First-principles data

Calculations on CaIr3Ga2 [P6/mmm] with DFT (r2SCAN) yield a minimum iridium–gallium bond distance d_min of 2.51 Å and a minimum calcium–gallium bond distance d_min of 3.20 Å. Calculations on Li2HgRhF8 [Cmmm] with DFT (r2SCAN) yield a minimum rhodium–fluorine bond distance d_min of 1.89 Å, a minimum lithium–fluorine bond distance d_min of 1.95 Å and a minimum mercury–fluorine bond distance d_min of 2.08 Å. With DFT (r2SCAN), we obtain for Y6CO2N3 [C2/m] a minimum yttrium–nitrogen bond distance d_min of 2.42 Å, a minimum yttrium–carbon bond distance d_min of 2.44 Å and a minimum yttrium–oxygen bond distance d_min of 2.47 Å. With DFT (r2SCAN), we obtain for YFeGa4 [P2_1/m] a minimum iron–gallium bond distance d_min of 2.36 Å, a nearest-neighbour spacing d(Ga–Ga) of 2.54 Å and a minimum yttrium–gallium bond distance d_min of 2.96 Å. With DFT (r2SCAN), we obtain for Sc4Pd3Ag [P4/mmm] a minimum scandium–palladium bond distance d_min of 2.85 Å and a minimum scandium–silver bond distance d_min of 2.95 Å. Calculations on CoWO3F2 [Cmcm] with r2SCAN+U yield a minimum tungsten–oxygen bond distance d_min of 1.75 Å, a minimum cobalt–oxygen bond distance d_min of 1.95 Å and a minimum tungsten–fluorine bond distance d_min of 2.14 Å. Calculations on CeCo2GeN [Cmcm] with DFT (r2SCAN) yield a minimum cobalt–nitrogen bond distance d_min of 1.83 Å, a minimum cobalt–germanium bond distance d_min of 2.39 Å and a minimum cerium–nitrogen bond distance d_min of 2.56 Å. Calculations on Cu4InGe [F-43m] with DFT (r2SCAN) yield a nearest-neighbour spacing d(Cu–Cu) of 2.47 Å, a minimum copper–germanium bond distance d_min of 2.90 Å and a minimum copper–indium bond distance d_min of 2.90 Å. With DFT (r2SCAN), we obtain for Y6C2NTe3 [C2/m] a minimum yttrium–carbon bond distance d_min of 2.56 Å, a minimum yttrium–nitrogen bond distance d_min of 2.56 Å and a minimum yttrium–tellurium bond distance d_min of 3.09 Å. With DFT (r2SCAN), we obtain for HfCr2 [Fd-3m] a nearest-neighbour spacing d(Cr–Cr) of 2.55 Å and a minimum hafnium–chromium bond distance d_min of 2.99 Å. With DFT (r2SCAN), we obtain for Zr5Ge2 [C2/c] a minimum zirconium–germanium bond distance d_min of 2.72 Å. Calculations on Tl3Tb2ErSe6 [C2/m] with r2SCAN+rVV10 yield a minimum erbium–selenium bond distance d_min of 2.84 Å, a minimum terbium–selenium bond distance d_min of 2.87 Å and a minimum thallium–selenium bond distance d_min of 3.28 Å. Calculations on InNp2Cl8 [C2/m] with r2SCAN+rVV10 yield a minimum neptunium–chlorine bond distance d_min of 2.78 Å and a minimum indium–chlorine bond distance d_min of 3.13 Å. With r2SCAN+rVV10, we obtain for FeTaTe2 [P21/c] a nearest-neighbour spacing d(Fe–Fe) of 2.36 Å, a minimum iron–tellurium bond distance d_min of 2.59 Å and a minimum iron–tantalum bond distance d_min of 2.67 Å. Calculations on Fr2NaAs [P6_3/mmc] with r2SCAN+rVV10 yield a minimum sodium–arsenic bond distance d_min of 3.05 Å and a minimum francium–sodium bond distance d_min of 3.72 Å. Calculations on TiSnF6 [C2/m] with DFT (r2SCAN) yield a minimum titanium–fluorine bond distance d_min of 1.88 Å and a minimum tin–fluorine bond distance d_min of 2.39 Å. With DFT (r2SCAN), we obtain for FeCoIr4 [Cmc2_1] a nearest-neighbour spacing d(Ir–Ir) of 2.62 Å, a minimum cobalt–iridium bond distance d_min of 2.63 Å and a minimum iron–iridium bond distance d_min of 2.63 Å. With r2SCAN+U, we obtain for Cu7Mn11O24 [P1] a minimum manganese–oxygen bond distance d_min of 1.89 Å and a minimum copper–oxygen bond distance d_min of 1.94 Å. Calculations on YZnAl [P6_3/mmc] with DFT (r2SCAN) yield a minimum zinc–aluminum bond distance d_min of 2.56 Å and a minimum yttrium–zinc bond distance d_min of 3.14 Å. With DFT (r2SCAN), we obtain for Ca2LaNi [Amm2] a minimum lanthanum–nickel bond distance d_min of 2.81 Å and a minimum calcium–nickel bond distance d_min of 3.03 Å. Calculations on Pd13S3 [Fd-3m] with DFT (r2SCAN) yield a minimum palladium–sulfur bond distance d_min of 2.22 Å. Calculations on KBaAu2H6 [C2/c] with DFT (r2SCAN) yield a nearest-neighbour spacing d(H–H) of 0.80 Å, a minimum gold–hydrogen bond distance d_min of 1.65 Å, a minimum potassium–hydrogen bond distance d_min of 2.63 Å and a minimum barium–hydrogen bond distance d_min of 2.75 Å. With DFT (r2SCAN), we obtain for LaPt2Sn2 [P2_1/m] a minimum platinum–tin bond distance d_min of 2.63 Å and a minimum lanthanum–platinum bond distance d_min of 3.14 Å. Calculations on SrAg3Ga9 [C2/m] with DFT (r2SCAN) yield a nearest-neighbour spacing d(Ga–Ga) of 2.64 Å, a minimum silver–gallium bond distance d_min of 2.71 Å and a minimum strontium–gallium bond distance d_min of 3.29 Å. Calculations on SrCuScTeSe2 [Cmcm] with r2SCAN+rVV10 yield a minimum copper–selenium bond distance d_min of 2.42 Å, a minimum copper–tellurium bond distance d_min of 2.58 Å, a minimum scandium–selenium bond distance d_min of 2.76 Å and a minimum strontium–selenium bond distance d_min of 3.14 Å. With DFT (r2SCAN), we obtain for Rb3Sr2TaO6 [C2/m] a minimum tantalum–oxygen bond distance d_min of 2.03 Å, a minimum strontium–oxygen bond distance d_min of 2.52 Å and a minimum rubidium–oxygen bond distance d_min of 2.79 Å. With DFT (r2SCAN), we obtain for RaSi7N10 [Pc] a minimum silicon–nitrogen bond distance d_min of 1.66 Å and a minimum radium–nitrogen bond distance d_min of 2.96 Å. Calculations on YCu4As2 [P42/mnm] with DFT (r2SCAN) yield a minimum copper–arsenic bond distance d_min of 2.41 Å and a minimum yttrium–arsenic bond distance d_min of 2.96 Å. With r2SCAN+rVV10, we obtain for SrLa2SnO [P4/mmm] a minimum lanthanum–oxygen bond distance d_min of 2.52 Å, a minimum strontium–oxygen bond distance d_min of 2.55 Å and a minimum strontium–tin bond distance d_min of 3.56 Å. Calculations on C12H24Cl4CuN6O8S2 [P-1] with r2SCAN+rVV10 yield a minimum carbon–chlorine bond distance d_min of 1.73 Å and a minimum nitrogen–copper bond distance d_min of 2.01 Å. Calculations on KPbBiSe3 [P2_1/m] with r2SCAN+rVV10 yield a minimum lead–selenium bond distance d_min of 2.93 Å, a minimum bismuth–selenium bond distance d_min of 2.95 Å and a minimum potassium–selenium bond distance d_min of 3.23 Å. Calculations on Rh2CuTe [I4/mmm] with DFT (r2SCAN) yield a minimum rhodium–copper bond distance d_min of 2.72 Å and a minimum rhodium–tellurium bond distance d_min of 2.72 Å.